Crystal & Space group & System & Functional & Remark & Result \\
\hline
MgRuCoGe & F-43m & - & DFT-r2SCAN & - & average volume per atom 13 Å³/atom \\
(1 1 0)-oriented Ta$_{2}$Ru surface & P4/mmm & 9.0 Å film & HISS+SOC & - & density of states within about 0.2 eV of the Fermi energy 0.602 states/eV per atom \\
PtS$_{2}$ & R-3m & two-dimensional (2D) nanosheet, 1 layer & SCAN & - & conduction-band effective mass 0.38 m_e \\
NaLiAg$_{4}$Cl$_{6}$ & Cmmm & - & DFT-r2SCAN & - & average volume per atom 21 Å³/atom \\
Zn$_{2}$Si$_{33}$C$_{35}$ & P1 & middle pair & DFT-HSE06 & doubtful: it includes the strain energy of another functional's geometry & E$_{int}$ of the pair (< 0 for attraction) -0.099 eV \\
Rh3S8 & R-3 & neutral S vacancy (3-fold site), 33-atom cell & DFT-PBEsol & - & density of states within about 0.4 eV of the Fermi energy 0.298 states/eV per atom \\
Ta$_{2}$Nb$_{4}$MoC$_{7}$ & R-3m & tin-on-tantalum substitution, 25% Sn & r2SCAN+D3(BJ) & - & density of states within about 0.4 eV of the Fermi energy 0.338 states/eV per atom \\
AlGaTeSe$_{4}$ & I-4 & - & PBEsol+D3(BJ) & - & bulk modulus B 36 GPa \\
CaPt$_{2}$AlSi & P4/nmm & - & PET-OMat-S (machine-learned potential) & - & E$_{form}$ -1.0 eV per atom \\
Sc8C2O & C2/m & (110) surface, 11.2 Å film & DFT-r2SCAN & - & specific surface energy 1.5 J/m2 \\
(0 1 0)-oriented YScIn$_{2}$N$_{4}$ surface & P2$_{1}$/m & 6.6 Å film & HISS & - & ionisation energy 4.9 eV \\
BaIr2PdGa4 & R-3m & (11-20) surface, 4.3 Å film & DFT-r2SCAN & - & specific surface energy 1.1 J/m2 \\
CoNiSnSb & Pmma & - & PBEsol+SOC & - & calculated bandgap energy 0.0 eV \\
MAX-phase Ti$_{2}$GaC & - & - & vdW-DF-cx & - & density of states within about 0.4 eV of the Fermi energy 0.387 states/eV per atom \\
(0 0 1)-oriented Mn$_{2}$Co surface & I4$_{1}$/amd & 5.2 Å film & DFT-PBEsol & not the ground state; doubtful & ⟨d$_{NN}$⟩ 2.425 angstrom; film thickness t from the outermost nuclear positions 3.458 angstrom; minimum atomic pair distance r$_{min}$ 2.414 angstrom \\
ordered Hf$_{2}$Ge$_{0.5}$Si$_{0.5}$ & P4/mcc & zirconium-on-hafnium substitution, 1 in 16 & DFT-HSE06 & - & ΔE$_{sub}$ -0.1 eV \\